DFT results

PtCoO2 (R-3m), (11-20) surface, 7.0 Å film by PBE → work function φ 4.5 eV